DFT results

1. P-doped 3C-SiC (F-43m, 7.6×10²⁰ cm⁻³, 1.56% of C sites substituted), regularly spaced neutral dopants, constrained to the pristine r2SCAN cell, no SO coupling: LAK on r²SCAN geometries (remark: not checked against measurements) dopant scattering potential for electrons (rms matrix element times cell volume, between states 1.44 Å⁻¹ apart and 0.00 eV from the band edge) 91 eV Å³
2. reaction Ni(CH3C(CH2)CH3)(tmeda)Cl* → Ni(tmeda)Cl* + CH3C(CH2)CH3* on Al/Ni-terminated NiAl(110), tmeda: tetramethylethylenediamine: harmonic transition-state theory on RPBE//rev-vdW-DF2 (remark: further bonds break past the saddle) log10 of the forward rate constant in s⁻¹ (200 °C) 4.7, log10 of the forward rate constant in s⁻¹ (300 °C) 6.3, log10 of the forward rate constant in s⁻¹ (400 °C) 7.4, log10 of the backward rate constant in s⁻¹ (300 °C, per site at unit coverages) 1.7
3. porous low-k organosilicate glass (SiCOH) with two methyl groups per three Si atoms (simulated as Si27C18O45H54), one triplet O2 molecule: transition-state theory on r²SCAN on r²SCAN+rVV10 geometries (remark: not checked against measurements; the glass is a bond-switching model; the search can miss sites where the gas takes an electron or reacts; may be far too high, as there is hardly a barrier; uncertain by an order of magnitude or more; a real film may be far more permeable; in some cells the top is approximate, as no saddle converged, or a lower path may be missing) log10 of the permeability in mol/(m s Pa) (dilute gas, 25 °C, median over 5 cells) -12.8, log10 of the permeability in mol/(m s Pa) (dilute gas, 200 °C, median over 5 cells) -12.7, log10 of the permeability in mol/(m s Pa) (dilute gas, 400 °C, median over 5 cells) -12.6
4. a regular Hf-O bond near the interface of HfO2 on Si(001), 1.7 Å into the amorphous HfO2 from interface 1, the upper (001) face of Si against HfO2, total charge 0, reaction: among the atoms of Hf-O + H2, a step that breaks Si-O and H-H and forms Si-H, O-Hf and O-H: r²SCAN+rVV10 (remark: one path at one site in one model; an end point may not be fully relaxed; the path dips below its start; not checked against measurements) energy of the initial state relative to the neutral site alone and H2 in the gas 0.18 eV
5. indium(III) phosphide, In-site Si, defects of charge +1 at 1 × 10²⁰ cm⁻³, no scattering by free electrons or holes: PBEsol (partly with r²SCAN force constants) + T-matrix and Boltzmann transport (remark: the same calculation in r2SCAN missed its lab check on dopants that give free carriers) mean phonon-defect scattering rate from the mass change alone (0.5 THz) 0.032 ns⁻¹, mean phonon-defect scattering rate from the mass change alone (1 THz) 0.61 ns⁻¹, mean phonon-defect scattering rate from the mass change alone (1.5 THz) 4.6 ns⁻¹, mean phonon-defect scattering rate from the mass change alone (2 THz) 26 ns⁻¹, mean phonon-defect scattering rate from the mass change alone (3 THz) 120 ns⁻¹
6. beta-silicon nitride (P63/m), N-site O, 3-coordinate N site, mean N–Si bond length 1.73 Å, spin-only moments 0 μB (charge +1) and 1 μB (charge 0): DD-r²SCAN (remark: one charge is never the lowest (negative U); from an extrapolated curve; such values missed their lab check) relaxation energy (charge 0, from the geometry of charge +1) 3.04 eV
7. gallium(III) arsenide (F-43m), substitutional C on the Ga site at the (111) intrinsic stacking fault, q = +1, with respect to the same defect in the bulk on the polar fault's low-energy side: PBEsol on rescaled r²SCAN geometries (VASP) (remark: not checked against measurements; uncertain by about 0.005 eV from the potential step across the fault) site energy (0.4 Å from the fault's middle towards the cation face, in hexagonal stacking) -0.002 eV, site energy (2.9 Å from the fault's middle towards the anion face, in hexagonal stacking) 0.050 eV, site energy (3.7 Å from the fault's middle towards the cation face, in cubic stacking) -0.028 eV
8. ferroelectric orthorhombic zirconium oxide, Ag interstitial: HSE06 distance from the Ag atom to its nearest neighbour, O (charge +3) 1.93 Å, distance from the Ag atom to its nearest neighbour, O (charge +2) 2.00 Å, distance from the Ag atom to its nearest neighbour, O (charge +1) 2.09 Å, distance from the Ag atom to its nearest neighbour, O (charge -1) 2.25 Å
9. amorphous Al2O3 with 7.2 OH per nm², reaction MoCl5 → MoCl4* + Cl* at a full inhibitor layer of butylsilane (bound by SiH3(nBu) + H* → SiC4H11* + H2; 2.7 per nm²), 1.11 nm² cell: r²SCAN+rVV10 (remark: an unconfirmed saddle; one patch of a glass that a learned potential made; the slab has a lower form) reacting Mo-O distance at the transition state 2.08 Å, reacting Cl-Al distance at the transition state 2.50 Å, reacting Mo-Cl distance at the transition state 2.50 Å, reacting O-Al distance at the transition state 2.60 Å
10. cubic zinc-blende GaN with 4.17% of the cations substituted by Mg and 2.08% by Nb, zero stress, one Ga45Mg2NbN48 special quasirandom structure (SQS): r²SCAN+rVV10 (remark: not checked against measurements) energy relative to the wurtzite phase 25.6 meV per formula unit
11. Hf0.5Zr0.5O2 (polar orthorhombic, No. 29) doped with Al and Ta on 6.25% and 6.25% of the cation sites respectively, zero external stress, one Hf14Zr14Al2Ta2O64 SQS supercell, one domain, index 1 for the long axis and 3 for the polar axis, pointing along P relative to fluorite: HSE06 (remark: not checked against measurements) elastic constant C11 284 GPa, elastic constant C22 397 GPa, elastic constant C33 396 GPa, elastic constant C23 128 GPa, elastic constant C13 73 GPa, elastic constant C12 108 GPa
12. free-standing HfO2 slab (parent phase: monoclinic P21/c, orientation: (010), cation layers: 6), H2O adsorbed on both faces, 2 per 26 Å² on each: r²SCAN+rVV10 (remark: not checked against measurements; sensitive to the arrangement of H; the k-mesh can miss a band edge) electron affinity (from the bulk band edge, mean of both faces) 1.40 eV
13. pair of neutral Si and Nb atoms in vacuum, lowest potential curve found, separated-atom asymptote set to zero: scalar-relativistic Hartree-Fock (remark: not checked against measurements) interaction energy (1.1 Å apart) 72.73 eV, interaction energy (1.2 Å apart) 47.17 eV, interaction energy (1.3 Å apart) 30.96 eV, interaction energy (1.4 Å apart) 20.44 eV, interaction energy (1.5 Å apart) 13.20 eV, interaction energy (1.6 Å apart) 8.419 eV
14. reaction in water in which H2O2, acting with NH3, oxidizes the Si–Ge bond of Si(GeH3)(OH)2-GeH3 (a molecular model of SiGe), microsolvated by 3 additional waters, 1 M etchant with its components preassociated, oxidation via a stepwise route: ωB97M-V/SMD//B3LYP-D4 (remark: this method missed its lab check) Gibbs energy of the reactant complex relative to the separated reactants (25 °C) 16.7 kJ/mol, Gibbs energy of the first transition state relative to the separated reactants (Si-O forms and H transfer, 25 °C) 41.1 kJ/mol, Gibbs energy of the intermediate relative to the separated reactants (adduct, 25 °C) 25.1 kJ/mol, Gibbs energy of the second transition state relative to the separated reactants (Ge-O forms, Si-Ge breaks, O-O breaks and H transfer, 25 °C) 42.7 kJ/mol, Gibbs energy of the product complex relative to the separated reactants (25 °C) -446.3 kJ/mol
15. gaseous chlorodimethylaluminium dimer ([AlMe2Cl]2), C atom (bonded to 3 H and Al; one of 4 alike), free gas-phase molecule: r²SCAN on r²SCAN+rVV10 geometries Bader charge of C (ground state) -0.76 e, Bader charge of C (with the core hole, counting its charge) -1.38 e
16. electron-attachment-induced cleavage of vapor-phase ZrCl2Br into neutral ZrCl2 and the atomic bromine anion: r²SCAN-D4//ωB97X-D3(BJ) (remark: not checked against measurements) thermochemical threshold energy at 0 K 1.32 eV
17. germanium, native Ge interstitial, at the measured lattice, charge +1, spin 1/2, about Cs symmetry, nucleus: Ge with 4 Ge at 2.44 to 2.46 Å, 3.39 Å from the atom with the most spin, mean of 2 alike: r²SCAN on HSE06 geometries (remark: this charge is never the stable one) net spin on the atom (in its Voronoi cell) 0.013 electrons
18. wurtzite-structure GaN containing 4.17 at.% magnesium and 4.17 at.% germanium relative to total cations, zero stress, single Ga44Mg2Ge2N48 SQS, monodomain state: HSE06 (remark: not checked against measurements) piezoelectric constant e33 0.79 C/m², piezoelectric constant e31 -0.42 C/m², piezoelectric constant e15 -0.30 C/m², piezoelectric constant e31,f of a clamped film -0.62 C/m²
19. a 5-layer stack of WSe2 in AbA CaC AbA BcB CaC stacking, sites lettered from the bottom, anions in capitals: rev-vdW-DF2 (remark: not checked against measurements) spacing between the facing atomic planes of layers 1 and 2 (from the bottom) 3.186 Å, spacing between the facing atomic planes of layers 2 and 3 (from the bottom) 3.186 Å, spacing between the facing atomic planes of layers 3 and 4 (from the bottom) 3.185 Å, spacing between the facing atomic planes of layers 4 and 5 (from the bottom) 3.185 Å
20. dimerized Si(100)-(2×1) slab with one Si–OH and one Si–H bond per dimer (all Si–OH on the same side of the row), band of the antisymmetric C-H stretch of CH3 bonded to Si (6 modes per cell) at the reacting site after the step O-H* + SiMe3(NMe2) → O-SiMe3* + HNMe2, 1.2 nm² surface cell: PBEsol (remark: not checked against measurements; the product may have lower forms; rough, from few k-points) infrared intensity (per cell, summed over both in-plane directions) 22 km/mol
21. rutile-structured TiO2 with Ti-site Ce substitution (2 in 8 f.u.), space group P1, single quasi-random configuration, relaxed stress-free cell: r²SCAN+rVV10 (remark: not checked against measurements; the rutile cell is partly reconstructed) computed band gap 1.88 eV
22. amorphous Si2N2O with 1.7 NH2, 3.4 OH and 3.4 NH per nm², reaction N-H* + MoF6 → N-MoF5* + HF, 1.18 nm² cell: optB88-vdW//r²SCAN+rVV10 (remark: not checked against measurements; its edge-sharing tetrahedra may be unusually reactive; one patch of a glass that a learned potential made; other bonds change too; the adsorbed by-product has given its proton to another atom; the slab has a lower form) reaction energy (from the separated reactants to the adsorbed products) -1.05 eV, desorption energy of the gaseous product 1.02 eV
23. SiBr3Cl on the silicon-terminated (021) surface of C49-phase TiSi2 (lattice parameters a < c < b): r²SCAN+rVV10//rev-vdW-DF2 (remark: the same calculation in rev-vdW-DF2 missed its lab check on binding energies) harmonic free energy of adsorption at 10 Pa (200 °C) 0.87 eV, harmonic free energy of adsorption at 10 Pa (300 °C) 1.12 eV, harmonic free energy of adsorption at 10 Pa (400 °C) 1.38 eV
24. α-cristobalite SiO2(101) surface with 4.9 single silanol groups per nm², band of the O-H stretch of OH bonded to Si (2 modes per cell) at the reacting site before the step Hf-O-H* + HfCl4 → Hf-O-HfCl3* + HCl (earlier: HfCl4 binds at O-H and loses Cl as HCl, then H2O replaces the grafted group's Cl with OH, releasing HCl (three times)), 1.6 nm² surface cell: PBEsol (remark: not checked against measurements) infrared intensity (per cell, field normal to the surface) 7.1 km/mol
25. gaseous BiF4, name: bismuth tetrafluoride: ωB97X-D3(BJ) Hirshfeld charge on the Bi atom 0.97 e, Hirshfeld charge on each F atom -0.24 e, Hirshfeld spin population on the Bi atom 0.23, Hirshfeld spin population on each F atom 0.20
26. bimolecular gas-phase abstraction step CH3 + SiF4 → CH3F + SiF3: transition-state theory with Eckart tunneling on r²SCAN-D4//ωB97X-D3(BJ) log10 of the rate constant in cm³ molecule⁻¹ s⁻¹ (100 °C, high-pressure limit) -46.8, log10 of the rate constant in cm³ molecule⁻¹ s⁻¹ (200 °C, high-pressure limit) -39.5, log10 of the rate constant in cm³ molecule⁻¹ s⁻¹ (300 °C, high-pressure limit) -34.6, log10 of the rate constant in cm³ molecule⁻¹ s⁻¹ (400 °C, high-pressure limit) -31.2
27. conversion of the ring species cyclo[C(CH2CH3)CH2CH2CH2CH2CH]* to cyclo[C(CH2CH3)CH2CH2CH2CHCH]* with release of H* onto Mo(110): harmonic transition-state theory on rev-vdW-DF2 (remark: this method missed its lab check on barriers) log10 of the forward rate constant in s⁻¹ (200 °C) 12.2, log10 of the forward rate constant in s⁻¹ (300 °C) 12.4, log10 of the forward rate constant in s⁻¹ (400 °C) 12.5, log10 of the backward rate constant in s⁻¹ (300 °C, per site at unit coverages) 6.6, log10 of the reaction probability per collision from the gas (300 °C) 0.0
28. gallium(III) nitride, Ga-site Zr, defects of charge +1 at 1 × 10²⁰ cm⁻³, no scattering by free electrons or holes: r²SCAN + T-matrix and Boltzmann transport (remark: this method missed its lab check on dopants that give free carriers; the defect's scattering is probably a little low) mean phonon-defect scattering rate (1 THz) 0.095 ns⁻¹, mean phonon-defect scattering rate (1.5 THz) 0.51 ns⁻¹, mean phonon-defect scattering rate (2 THz) 1.8 ns⁻¹, mean phonon-defect scattering rate (3 THz) 16 ns⁻¹, mean phonon-defect scattering rate (4 THz) 59 ns⁻¹, mean phonon-defect scattering rate (6 THz) 19 ns⁻¹
29. ZrO2 (polar orthorhombic, No. 29) doped with Y and Ta on 12.5% and 12.5% of the cation sites respectively, zero stress, single Zr24Y4Ta4O64 SQS, homogeneous polarization switching via the tetragonal phase: LDA (remark: not checked against measurements) switching barrier 30.4 meV per formula unit, energy of the reversed state relative to the start, with the dopants left in place -1.3 meV per formula unit, spontaneous polarization (half the charge switched along c) 55.3 μC/cm²
30. GaN (P63mc) with Ge on 2.08% of the Ga sites (9.2×10²⁰ cm⁻³), periodic array of neutral dopants, at the undoped r2SCAN lattice, no spin-orbit coupling: HSE06 on r²SCAN geometries (remark: not checked against measurements) Fermi level above the conduction band edge (undoped host with as many electrons in jellium) 1.187 eV
31. the gas-phase ion-pair formation e⁻ + Mo(NCMe) → Mo⁻ + MeCN⁺ + e⁻, NCMe: acetonitrile: PBE0-D3(BJ)//ωB97X-D3(BJ) (remark: not checked against measurements) thermochemical threshold energy at 0 K 12.17 eV
32. vacant O site near the boundary between non-crystalline Al2O3 and non-crystalline InGa3Zn2O8, 0.7 Å into the amorphous Al2O3 from interface 1, total charge 0, reaction: the O vacancy + H2 → 2 H on its cations: r²SCAN+rVV10 (remark: one path at one site in one model; not checked against measurements) energy of the transition state relative to the neutral site alone and H2 in the gas 1.17 eV, energy of the final state relative to the neutral site alone and H2 in the gas -0.93 eV